DFT results

| crystal | space group | functional | near-Fermi-level density of states (DOS, window half-width ≈ 0.4 eV) [states/eV per atom] | spin polarisation in the vicinity of the Fermi level [%] | maximum local spin moment [μ_B] |
|---|---|---|---|---|---|
| K3Mn2O8 | R-3m, no. 166 | r2SCAN+rVV10 | 0.368 | 95.91 | 0.455 |